Simulation summary

Crystal; System; Functional; Remark; Relative energy of substitutional N, referenced to the most stable N state there [eV]; Relative energy of interstitial N, referenced to the most stable N state there [eV]
N diffusion along the Σ11 (332)[1-10] symmetric tilt grain boundary in bcc Ta; -; PBEsol; the same calculation in r2SCAN missed its lab check; 2.11; 0.00
grain-boundary diffusion of N along the (11-22)[1-100] symmetric tilt boundary of hcp Ru; -; RPBE; the same calculation in r2SCAN missed its lab check; 1.35; 0.00
nitrogen migration along a Σ5 [001](310) symmetric tilt grain boundary of bcc-W; -; RPBE; the same calculation in r2SCAN missed its lab check; 1.76; 0.00
N diffusion along the coincidence interface of Ru(0001) with β-Si3N4(0001); matched at 25:3 surface cells, rotated by 30°, Si3N4 strained by 2.6% and 2.6%; PBEsol; "the same calculation in r2SCAN missed its lab check; an idealized interface"; 1.22; 0.00